According to HSE06@PBE, the neutral point defect S_{Te} in ordered Sn0.5Ge0.5S0.5Te0.5 (R3m, rhombohedral) (28-atom host supercell) has a calculated largest gap near E_F of 0.330 eV and a calculated gap between the highest occupied and lowest unoccupied levels of 0.330 eV.